Q: What does HSE06 give for Tl3In2Cl2Br3 (Cm) (+1.2% biaxial strain in the (001) plane) (remark: without LO-TO splitting)?
A: The maximum zone-center phonon frequency (no LO-TO splitting) is 113 cm⁻¹.

Q: What does PET-MAD-S 1.6 (machine-learned potential) give for triclinic Ta5Nb3AlGaGe2 (No. 1)?
A: The cell volume per atom is 16.8 Å³/atom.

Task: estimate the MEAM (force field) result for MnFe3 (P63/mmc).
Answer: cell volume per atom 11.9 Å³/atom

Task: estimate the MACE-MPA-0 (machine-learned potential) result for monoclinic Cu2CdSnS2Se2 (No. 5).
Answer: ΔEf -0.40 eV per atom

Q: What does CHGNet 0.3.0 (machine-learned potential) give for CuMnAs (P4/nmm) (-3% biaxial strain in the (001) plane, other dimensions held) (remark: not the ground state; without LO-TO splitting)?
A: The maximum zone-center phonon frequency (no LO-TO splitting) is 239 cm⁻¹.

Q: What does HSE06 give for trigonal MgCd2Zn3Te6 (No. 156)?
A: The calculated minimum vertical band gap is 1.759 eV and the harmonic mean of the directional hole effective masses is 0.349 m_e.

Task: estimate the HSE12s+SOC result for orthorhombic La6Cu3Ni (No. 38) (+0.5% uniaxial strain along [010]) (remark: doubtful).
Answer: D(E) averaged from about 0.2 eV below to about 0.2 eV above EF 0.902 states/eV per atom

Q: What does r2SCAN+rVV10 give for rhombohedral InS (indium monosulfide) (No. 166)?
A: The a is 3.874 Å, the c-axis length is 24.41 Å, the theoretical density is 4.612 g/cm^3 and the average nearest-neighbor distance ⟨dNN⟩ is 2.524 Å.
Measurements on InS (Pnnm) find a density of 5.18 g/cm³.

Q: What does rigid-ion Morse (force field) give for tetragonal Ba2Sc2O5 (No. 123) (at 3 GPa)?
A: The lowest Γ-point phonon frequency excluding acoustic modes (imaginary reported as negative) is 87.64 cm⁻¹.

Q: What does BEEF-vdW give for orthorhombic Cd4SnTe5 (No. 44)?
A: The harmonic mean of the directional hole effective masses is 2.072 m_e.

Task: estimate the GGA-PBEsol result for α-PbO2-type stannic oxide (No. 60) (+5.4% shear strain between [010] and [100]).
Answer: strain energy Es 12.42 meV atom⁻¹ and σ_shear 6.149 GPa

Q: What does r²SCAN give for Mg4Te3Se (Amm2)?
A: The ΔEf is -1.12 eV per atom.

Task: estimate the r²SCAN result for cubic Sr4In6O12Te (No. 217).
Answer: mean clamped-ion dielectric constant 3.266, long-wavelength index of refraction (isotropic average) 1.807 and linear birefringence (e-ray index minus o-ray index) 0.000

Task: estimate the HSE06 result for Ta2ZrN3 (P-62c) (remark: doubtful: it includes the strain energy of another functional's geometry).
Answer: ΔEf -1.41 eV per atom

Task: estimate the r2SCAN+SOC result for YAu (Cmcm) (on the lattice of YPd).
Answer: D(E) averaged from about 0.2 eV below to about 0.2 eV above EF 0.603 states/eV per atom and average vF 3.903 10⁵ m/s

Task: estimate the PBEsol+SOC result for orthorhombic TiMnIrNi (No. 47) (remark: not the ground state).
Answer: D(E) averaged from about 0.2 eV below to about 0.2 eV above EF 0.789 states/eV per atom, maximum local spin moment 3.148 μB and largest absolute orbital contribution to an atom's magnetic moment 0.040 μB

Q: What does LDA give for tetragonal SrMgAl (No. 129)?
A: The cell volume per atom is 27.7 Å³/atom.

Q: What does GGA-PBEsol give for orthorhombic BaMg2S3 (No. 71)?
A: The ΔEf is -1.68 eV per atom.

Q: What does r2SCAN+SOC give for scheelite lanthanum niobate (+1.5% uniaxial strain along [001])?
A: The strain energy Es is 1.275 meV atom⁻¹ and the σ_uniaxial (tensile > 0) is 1.913 GPa.

Q: What does HSE06 give for MoHgInF6 (P312) (remark: doubtful: two programs disagree under PBEsol)?
A: The lowest Γ-point phonon frequency excluding acoustic modes (imaginary reported as negative) is -111.1 cm⁻¹.

Task: estimate the PET-OMat-S (machine-learned potential) result for ZrTiNb4Mo6 (C2/m).
Answer: bulk modulus 188 GPa

Q: What does r²SCAN give for monoclinic In3GaN2As2 (No. 8) (+1% biaxial strain in the (010) plane) (remark: without LO-TO splitting)?
A: The maximum zone-center phonon frequency (no LO-TO splitting) is 523 cm⁻¹.

Q: What does SevenNet-l3i5 (machine-learned potential) give for rhombohedral Ni3PtAs8 (No. 148)?
A: The G_Hill is 40.67 GPa, the Hill-averaged Young's modulus is 110.0 GPa, the ω_max(Γ) of the simulation cell is 254.4 cm⁻¹, the excess enthalpy over a mechanical mixture of Pa-3 PtAs2 and Pa-3 NiAs2 is -0.542 meV atom⁻¹, the ν_VRH is 0.352 and the longitudinal wave velocity of the polycrystalline aggregate is 4.717 km/s.

Task: estimate the LDA result for MgCdZn2S4 (P-42m) (+2% biaxial strain in the (001) plane).
Answer: lowest Γ-point phonon frequency excluding acoustic modes (imaginary reported as negative) 69.33 cm⁻¹